am-InGaZnO$_4$, O atom (bonded to 1 In, 1 Ga and 1 Zn; 2.61 Å from the defect) at an O vacancy holding two H (charge +2; as one H on metal and a hydroxyl; the missing O was bonded to 2 In, 1 Ga and 1 Zn; nearest metals In at 2.0 Å, Zn at 2.1 Å, Ga at 2.3 Å, In at 2.8 Å and Zn at 3.2 Å) by HSE06 on r²SCAN geometries (remark: such values missed their lab check; a learned potential made the glass) → oxygen-17 quadrupolar coupling C_Q 4.56 MHz